{"compound": "CeOSe", "space_group": "P4/nmm", "method": "r²SCAN", "electron band mass [m_0]": 12.00}
{"compound": "Mn(PO4)F", "space_group": "P21/c", "method": "r2SCAN+U shifted to the HSE06 gap", "static refractive index n(0)": 2.07, "high-frequency relative permittivity": 4.28, "refractive index at 589 nm": 2.23, "long-wavelength refractive-index anisotropy": 0.094, "birefringence value (Δn) at λ = 589 nm": 0.133, "direct absorption onset at α = 1 μm⁻¹ [eV]": 2.54}